First-principles data

TaI5 on Al-terminated Al3Ta(110) with a preadsorbed CH3CH(CH2)CH3 density of 3.6 × 10¹⁴ cm⁻², 1.4 nm² cell
functional: optB88-vdW//rev-vdW-DF2
remark: a rough estimate, and no saddle
ΔE_pen of the molecule through the layer, relative to the free gas-phase molecule: 1.50 eV